We ran r²SCAN on Ca3Rh2Pt2Ge4 in Immm and found that its mean Bader charge (Ca) is 1.45 e, its mean Bader charge (Rh) is -0.63 e, its mean Bader charge (Pt) is -1.34 e and its mean Bader charge (Ge) is -0.10 e. We ran r²SCAN on Mg2Pd3Y in P4/mmm and found that its mean Bader charge (Y) is 1.62 e, its mean Bader charge (Mg) is 1.57 e and its mean Bader charge (Pd) is -1.59 e.